Sr2AuGe2Si (space group No. 69)
functional: r²SCAN
nearest-neighbour Ge–Si distance: 2.41 angstrom
nearest-neighbour Au–Si distance: 2.42 angstrom
nearest-neighbour Sr–Au distance: 3.36 angstrom
nearest-neighbour Sr–Ge distance: 3.37 angstrom